Relaxed structures from a DFT study of Fe on Ga's site at the As core of the Lomer edge dislocation in GaAs (F-43m)

They can include metastable forms and reference structures, such as a clean host or a free molecule. Learned potentials proposed many of the starting structures, and made any amorphous part.

The defect in the dipole's cell (As280FeGa279, net moment 5 μB), relaxed in r2SCAN:
560
Lattice="19.9079 -20.1493 -2.0116 19.9108 20.1493 1.9971 0 0 16.0337" pbc="T T T"
Ga 19.948 -18.006 -0.006
As 22.04 -16.566 -0.008
As 18.07 -16.518 -0.004
Ga 20.439 -12.257 -0.013
Ga 24.429 -12.284 -0.011
Ga 16.546 -12.143 -0.006
Ga 12.631 -11.978 -0.005
As 26.51 -10.884 -0.011
As 18.533 -10.756 -0.009
As 22.451 -10.813 -0.013
As 10.616 -10.673 -0.004
As 14.639 -10.678 -0.006
Ga 8.634 -6.675 -0.003
Ga 12.599 -6.675 -0.005
Ga 16.501 -6.566 -0.005
Ga 20.368 -6.477 -0.009
Ga 24.379 -6.467 -0.008
Ga 28.469 -6.378 -0.011
Ga 32.583 -6.379 -0.012
As 10.616 -5.362 -0.004
As 6.728 -5.224 -0.003
As 14.506 -5.226 -0.006
As 18.357 -5.037 -0.007
As 22.318 -5.028 -0.009
As 26.358 -4.974 -0.01
As 34.694 -4.977 -0.012
As 30.526 -4.855 -0.011
Ga 9.399 -1.238 -0.004
Ga 11.834 -1.238 -0.004
Ga 5.553 -0.821 -0.002
Ga 15.679 -0.822 -0.007
Ga 1.539 -0.743 -0.001
Ga 19.692 -0.742 -0.007
Ga 23.728 -0.698 -0.009
Ga 37.323 -0.7 -0.013
Ga 27.82 -0.621 -0.01
Ga 33.233 -0.622 -0.012
As 19.553 -19.407 1.998
Ga 18.29 -15.098 1.997
Ga 22.256 -15.143 1.997
As 20.328 -13.675 1.997
As 24.345 -13.738 1.994
As 16.476 -13.52 1.998
Ga 18.531 -9.362 1.996
Ga 22.454 -9.368 1.993
Ga 26.5 -9.395 1.993
Ga 10.616 -9.331 2
Ga 14.627 -9.333 1.998
As 8.607 -8.016 2.001
As 12.624 -8.016 1.999
As 16.579 -7.934 1.999
As 20.471 -7.901 1.996
As 24.464 -7.93 1.994
As 28.512 -7.876 1.993
Ga 10.616 -4.029 2
Ga 6.846 -3.863 2.001
Ga 14.389 -3.864 1.998
Ga 18.161 -3.625 1.997
Ga 22.131 -3.596 1.995
Ga 26.222 -3.519 1.994
Ga 34.83 -3.521 1.992
Ga 30.527 -3.361 1.993
As 8.792 -2.512 2
As 12.441 -2.513 2
As 5.121 -2.213 2.002
As 16.111 -2.214 1.998
As 20.049 -2.148 1.997
As 24.059 -2.118 1.995
As 36.992 -2.119 1.99
As 28.225 -2.024 1.994
As 32.828 -2.025 1.992
Ga 8.184 1.911 2.001
Ga 13.049 1.91 1.999
Ga 4.053 2.1 2
Ga 17.179 2.098 1.997
Ga 21.192 2.146 1.996
Ga 25.129 2.205 1.996
Ga 35.92 2.202 1.991
Ga 28.791 2.684 1.993
Ga 32.258 2.679 1.993
As 10.616 3.107 2
As 6.239 3.468 2.001
As 14.992 3.467 1.999
As 19.097 3.584 1.997
As 23.068 3.637 1.996
As 26.768 3.934 1.994
As 34.28 3.93 1.992
As 30.526 4.278 1.993
Ga 8.599 7.718 2.001
Ga 12.633 7.718 2
Ga 16.71 7.865 1.998
Ga 20.703 7.899 1.997
Ga 24.597 8.008 1.995
Ga 28.511 8.171 1.994
As 10.616 9.242 2
As 14.63 9.264 1.999
As 18.689 9.336 1.998
As 22.61 9.396 1.995
As 26.504 9.471 1.995
Ga 24.646 13.585 1.995
Ga 16.766 13.679 1.999
Ga 20.775 13.673 1.997
As 18.824 15.121 1.997
As 22.787 15.111 1.996
Ga 19.948 -18.005 4.001
As 22.042 -16.567 4
As 18.071 -16.514 4.001
Ga 24.431 -12.285 3.999
Ga 20.44 -12.248 4
Ga 16.545 -12.143 4.003
Ga 12.631 -11.978 4.004
As 26.51 -10.885 3.998
As 18.531 -10.755 4.002
As 22.453 -10.812 3.999
As 10.615 -10.673 4.005
As 14.638 -10.678 4.003
Ga 8.633 -6.674 4.006
Ga 12.598 -6.673 4.003
Ga 16.499 -6.564 4.003
Ga 20.368 -6.476 4
Ga 24.378 -6.47 3.998
Ga 28.469 -6.379 3.998
Ga 32.582 -6.38 3.997
As 10.615 -5.361 4.005
As 6.727 -5.223 4.006
As 14.504 -5.224 4.003
As 18.356 -5.038 4.001
As 22.319 -5.028 4
As 26.357 -4.976 3.998
As 34.694 -4.977 3.996
As 30.526 -4.855 3.997
Ga 9.399 -1.238 4.004
Ga 11.834 -1.239 4.005
Ga 5.553 -0.82 4.005
Ga 15.678 -0.822 4.002
Ga 1.54 -0.744 4.008
Ga 19.692 -0.742 4.001
Ga 23.728 -0.699 3.999
Ga 37.322 -0.701 3.995
Ga 27.821 -0.621 3.998
Ga 33.233 -0.621 3.997
As 7.751 0.53 4.005
As 13.481 0.529 4.002
As 3.675 0.697 4.006
As 17.554 0.695 4.001
As 21.586 0.745 4
As 25.623 0.817 4
As 35.427 0.815 3.995
As 29.278 1.347 3.998
As 31.765 1.34 3.997
Ga 10.616 4.633 4.004
Ga 6.401 4.91 4.006
Ga 14.831 4.909 4.003
Ga 18.884 5.008 4.001
Ga 22.851 5.053 4
Ga 26.679 5.307 3.998
Ga 34.372 5.304 3.996
Ga 30.526 5.578 3.997
As 8.581 6.213 4.005
As 12.651 6.213 4.004
As 16.795 6.411 4.002
As 20.813 6.476 4.001
As 24.664 6.631 3.999
As 28.516 6.837 3.998
As 32.536 6.837 3.996
Ga 10.617 10.746 4.004
Ga 14.643 10.754 4.003
Ga 18.689 10.781 4.002
Ga 22.612 10.79 4
Ga 26.516 10.816 3.999
As 16.679 12.219 4.003
As 20.671 12.249 4.001
As 24.564 12.217 3.999
As 12.631 12.273 4.004
Ga 22.983 16.524 4
Ga 19.013 16.552 4.002
As 21.094 18 4.001
As 19.553 -19.407 6.005
Ga 18.291 -15.098 6.005
Ga 22.256 -15.143 6.004
As 20.328 -13.674 6.003
As 24.345 -13.738 6.004
As 16.476 -13.52 6.007
Ga 18.531 -9.362 6.007
Ga 22.454 -9.369 6.005
Ga 26.5 -9.395 6.003
Ga 10.616 -9.331 6.009
Ga 14.626 -9.333 6.007
As 8.607 -8.016 6.01
As 12.624 -8.016 6.007
As 16.579 -7.934 6.007
As 20.471 -7.9 6.005
As 24.464 -7.93 6.003
As 28.512 -7.876 6.002
Ga 10.616 -4.029 6.009
Ga 6.845 -3.861 6.01
Ga 14.388 -3.864 6.009
Ga 18.161 -3.625 6.006
Ga 22.131 -3.596 6.004
Ga 26.222 -3.519 6.002
Ga 34.83 -3.522 6
Ga 30.527 -3.361 6.001
As 8.792 -2.512 6.009
As 12.441 -2.513 6.009
As 5.12 -2.211 6.011
As 16.111 -2.214 6.006
As 20.049 -2.148 6.005
As 24.059 -2.118 6.004
As 36.991 -2.12 5.999
As 28.226 -2.024 6.002
As 32.828 -2.025 6
Ga 8.183 1.91 6.01
Ga 13.05 1.91 6.007
Ga 4.053 2.098 6.012
Ga 17.18 2.098 6.005
Ga 21.192 2.146 6.004
Ga 25.129 2.205 6.004
Ga 35.921 2.204 5.998
Ga 28.79 2.685 6.002
Ga 32.257 2.678 6.001
As 10.616 3.107 6.008
As 6.24 3.467 6.01
As 14.992 3.467 6.007
As 19.097 3.584 6.006
As 23.068 3.637 6.005
As 26.768 3.934 6.002
As 34.279 3.93 6
As 30.526 4.278 6.001
Ga 8.599 7.718 6.009
Ga 12.633 7.717 6.008
Ga 16.71 7.865 6.007
Ga 20.703 7.899 6.005
Ga 24.597 8.008 6.003
Ga 28.511 8.171 6.002
As 10.616 9.242 6.008
As 14.63 9.264 6.007
As 18.689 9.336 6.006
As 22.61 9.396 6.004
As 26.504 9.471 6.003
Ga 24.645 13.586 6.003
Ga 16.765 13.679 6.007
Ga 20.775 13.673 6.006
As 18.824 15.121 6.006
As 22.787 15.112 6.005
Ga 19.948 -18.006 8.008
As 22.04 -16.566 8.008
As 18.069 -16.518 8.005
Ga 20.439 -12.258 8.014
Ga 24.429 -12.284 8.009
Ga 16.546 -12.143 8.012
Ga 12.632 -11.978 8.012
As 26.51 -10.884 8.007
As 18.533 -10.757 8.013
As 22.451 -10.814 8.011
As 10.616 -10.673 8.013
As 14.639 -10.679 8.011
Ga 8.633 -6.674 8.014
Ga 12.599 -6.674 8.012
Ga 16.501 -6.566 8.011
Ga 20.368 -6.477 8.01
Ga 24.379 -6.467 8.005
Ga 28.469 -6.378 8.006
Ga 32.583 -6.379 8.005
As 10.616 -5.362 8.013
As 6.728 -5.223 8.014
As 14.506 -5.226 8.013
As 18.357 -5.037 8.01
As 22.318 -5.028 8.008
As 26.358 -4.974 8.006
As 34.694 -4.977 8.005
As 30.526 -4.855 8.005
Ga 9.398 -1.237 8.013
Ga 11.833 -1.238 8.013
Ga 5.553 -0.82 8.017
Ga 15.678 -0.822 8.01
Ga 1.54 -0.744 8.016
Ga 19.692 -0.742 8.009
Ga 23.728 -0.698 8.008
Ga 37.322 -0.7 8.003
Ga 27.821 -0.621 8.006
Ga 33.233 -0.622 8.004
As 7.75 0.53 8.015
As 13.481 0.53 8.011
As 3.675 0.697 8.017
As 17.555 0.695 8.009
As 21.586 0.745 8.009
As 25.623 0.817 8.008
As 35.427 0.815 8.002
As 29.278 1.347 8.006
As 31.765 1.34 8.005
Ga 10.616 4.633 8.013
Ga 6.401 4.91 8.014
Ga 14.831 4.909 8.011
Ga 18.884 5.007 8.01
Ga 22.851 5.053 8.009
Ga 26.679 5.307 8.007
Ga 34.372 5.304 8.004
Ga 30.526 5.578 8.006
As 8.581 6.213 8.014
As 12.651 6.213 8.012
As 16.795 6.411 8.011
As 20.813 6.476 8.009
As 24.664 6.631 8.008
As 28.516 6.837 8.006
As 32.536 6.837 8.005
Ga 10.617 10.746 8.013
Ga 14.643 10.754 8.012
Ga 18.689 10.781 8.011
Ga 22.612 10.789 8.008
Ga 26.516 10.816 8.008
As 16.679 12.219 8.011
As 20.671 12.249 8.01
As 24.564 12.217 8.008
As 12.631 12.273 8.012
Ga 22.983 16.524 8.009
Ga 19.012 16.552 8.01
As 21.094 18 8.009
As 19.552 -19.405 10.014
Ga 18.291 -15.101 10.007
Ga 22.244 -15.135 10.013
As 20.311 -13.661 10.034
As 24.339 -13.735 10.014
As 16.477 -13.521 10.015
Ga 18.534 -9.366 10.02
Ga 22.461 -9.365 10.015
Ga 26.501 -9.393 10.011
Ga 10.616 -9.331 10.017
Ga 14.628 -9.333 10.016
As 8.607 -8.016 10.018
As 12.625 -8.017 10.016
As 16.58 -7.935 10.017
As 20.473 -7.901 10.015
As 24.468 -7.925 10.01
As 28.513 -7.875 10.01
Ga 10.616 -4.029 10.017
Ga 6.845 -3.862 10.018
Ga 14.388 -3.863 10.016
Ga 18.161 -3.625 10.014
Ga 22.131 -3.596 10.013
Ga 26.223 -3.519 10.01
Ga 34.83 -3.521 10.009
Ga 30.528 -3.361 10.01
As 8.792 -2.511 10.017
As 12.44 -2.513 10.017
As 5.121 -2.213 10.02
As 16.111 -2.213 10.014
As 20.049 -2.148 10.013
As 24.059 -2.117 10.012
As 36.991 -2.119 10.007
As 28.225 -2.023 10.011
As 32.828 -2.025 10.009
Ga 8.183 1.911 10.019
Ga 13.048 1.91 10.015
Ga 4.053 2.1 10.023
Ga 17.179 2.098 10.014
Ga 21.192 2.146 10.013
Ga 25.129 2.206 10.012
Ga 35.92 2.202 10.006
Ga 28.791 2.684 10.011
Ga 32.258 2.679 10.008
As 10.615 3.107 10.017
As 6.239 3.468 10.02
As 14.992 3.467 10.015
As 19.097 3.584 10.014
As 23.068 3.637 10.013
As 26.768 3.934 10.011
As 34.28 3.93 10.008
As 30.526 4.278 10.01
Ga 8.599 7.718 10.018
Ga 12.633 7.717 10.016
Ga 16.71 7.865 10.015
Ga 20.703 7.899 10.014
Ga 24.597 8.008 10.012
Ga 28.511 8.171 10.011
As 10.616 9.242 10.017
As 14.63 9.264 10.016
As 18.689 9.336 10.015
As 22.61 9.396 10.012
As 26.504 9.471 10.012
Ga 24.645 13.586 10.012
Ga 16.766 13.679 10.016
Ga 20.775 13.673 10.014
As 18.824 15.121 10.014
As 22.787 15.112 10.013
Ga 19.947 -18.003 12.018
As 22.037 -16.563 12.017
As 18.071 -16.511 12.017
Fe 20.467 -12.264 12.017
Ga 24.418 -12.273 12.016
Ga 16.561 -12.142 12.019
Ga 12.639 -11.98 12.02
As 26.509 -10.883 12.015
As 18.575 -10.778 12.019
As 22.429 -10.81 12.015
As 10.621 -10.674 12.021
As 14.648 -10.679 12.019
Ga 8.633 -6.674 12.022
Ga 12.598 -6.674 12.02
Ga 16.498 -6.563 12.019
Ga 20.37 -6.476 12.017
Ga 24.381 -6.466 12.015
Ga 28.47 -6.378 12.014
Ga 32.583 -6.38 12.014
As 10.616 -5.361 12.021
As 6.728 -5.223 12.022
As 14.504 -5.224 12.02
As 18.356 -5.037 12.018
As 22.32 -5.027 12.017
As 26.359 -4.973 12.015
As 34.694 -4.977 12.013
As 30.527 -4.855 12.014
Ga 9.399 -1.237 12.021
Ga 11.834 -1.238 12.021
Ga 5.553 -0.821 12.024
Ga 15.679 -0.822 12.019
Ga 1.539 -0.743 12.025
Ga 19.692 -0.742 12.018
Ga 23.728 -0.698 12.016
Ga 37.323 -0.7 12.011
Ga 27.82 -0.621 12.015
Ga 33.233 -0.621 12.013
As 7.75 0.53 12.023
As 13.482 0.53 12.019
As 3.675 0.695 12.026
As 17.555 0.695 12.018
As 21.586 0.745 12.017
As 25.623 0.817 12.017
As 35.428 0.816 12.011
As 29.28 1.345 12.015
As 31.767 1.342 12.013
Ga 10.614 4.633 12.021
Ga 6.397 4.912 12.024
Ga 14.83 4.909 12.02
Ga 18.884 5.008 12.018
Ga 22.851 5.053 12.017
Ga 26.679 5.307 12.016
Ga 34.372 5.304 12.013
Ga 30.526 5.578 12.014
As 8.579 6.213 12.022
As 12.65 6.213 12.021
As 16.795 6.411 12.019
As 20.814 6.476 12.018
As 24.665 6.631 12.016
As 28.517 6.837 12.015
As 32.537 6.837 12.013
Ga 10.617 10.747 12.021
Ga 14.643 10.754 12.02
Ga 18.689 10.781 12.019
Ga 22.613 10.789 12.017
Ga 26.516 10.816 12.016
As 16.679 12.219 12.02
As 20.672 12.249 12.018
As 24.565 12.217 12.016
As 12.631 12.273 12.021
Ga 22.983 16.524 12.018
Ga 19.013 16.553 12.019
As 21.094 18 12.018
As 19.553 -19.405 14.022
Ga 18.289 -15.101 14.027
Ga 22.241 -15.134 14.021
As 20.309 -13.659 13.999
As 24.338 -13.735 14.018
As 16.476 -13.52 14.024
Ga 18.532 -9.365 14.017
Ga 22.461 -9.364 14.016
Ga 26.502 -9.393 14.018
Ga 10.616 -9.331 14.025
Ga 14.628 -9.333 14.023
As 8.607 -8.017 14.026
As 12.625 -8.017 14.024
As 16.58 -7.935 14.021
As 20.472 -7.901 14.02
As 24.468 -7.925 14.021
As 28.513 -7.875 14.019
Ga 10.616 -4.029 14.025
Ga 6.846 -3.862 14.026
Ga 14.388 -3.863 14.025
Ga 18.161 -3.625 14.021
Ga 22.131 -3.596 14.021
Ga 26.222 -3.519 14.02
Ga 34.831 -3.521 14.017
Ga 30.527 -3.361 14.018
As 8.792 -2.512 14.025
As 12.441 -2.513 14.025
As 5.121 -2.214 14.028
As 16.111 -2.213 14.023
As 20.049 -2.148 14.022
As 24.059 -2.117 14.021
As 36.992 -2.119 14.016
As 28.225 -2.023 14.019
As 32.828 -2.024 14.017
Ga 8.181 1.911 14.027
Ga 13.05 1.909 14.024
Ga 4.049 2.102 14.029
Ga 17.18 2.098 14.022
Ga 21.192 2.146 14.021
Ga 25.129 2.205 14.021
Ga 35.924 2.205 14.015
Ga 28.791 2.683 14.019
Ga 32.258 2.679 14.018
As 10.614 3.107 14.025
As 6.237 3.468 14.027
As 14.992 3.467 14.024
As 19.098 3.584 14.022
As 23.068 3.637 14.022
As 26.769 3.933 14.019
As 34.281 3.931 14.017
As 30.526 4.278 14.018
Ga 8.597 7.717 14.026
Ga 12.632 7.717 14.025
Ga 16.71 7.865 14.023
Ga 20.704 7.899 14.022
Ga 24.598 8.008 14.02
Ga 28.515 8.171 14.019
As 10.615 9.242 14.025
As 14.63 9.264 14.024
As 18.689 9.336 14.023
As 22.611 9.396 14.021
As 26.506 9.47 14.02
Ga 24.645 13.586 14.02
Ga 16.766 13.679 14.024
Ga 20.775 13.673 14.022
As 18.824 15.121 14.023
As 22.787 15.112 14.021
As 7.75 0.529 16.031
As 13.482 0.53 16.028
As 3.676 0.694 16.032
As 17.555 0.695 16.026
As 21.586 0.745 16.026
As 25.623 0.817 16.025
As 35.428 0.816 16.019
As 29.28 1.345 16.023
As 31.767 1.342 16.022
Ga 10.614 4.633 16.029
Ga 6.396 4.912 16.03
Ga 14.83 4.909 16.028
Ga 18.884 5.008 16.027
Ga 22.851 5.053 16.026
Ga 26.679 5.307 16.023
Ga 34.372 5.304 16.021
Ga 30.526 5.578 16.022
As 8.578 6.213 16.03
As 12.65 6.213 16.029
As 16.795 6.411 16.028
As 20.814 6.476 16.026
As 24.665 6.631 16.024
As 28.516 6.837 16.023
As 32.536 6.837 16.022
Ga 10.617 10.747 16.03
Ga 14.643 10.754 16.028
Ga 18.689 10.781 16.027
Ga 22.613 10.789 16.025
Ga 26.516 10.816 16.024
As 16.679 12.219 16.028
As 20.672 12.249 16.026
As 24.565 12.217 16.024
As 12.631 12.273 16.029
Ga 22.983 16.524 16.026
Ga 19.012 16.553 16.027
As 21.094 18 16.026
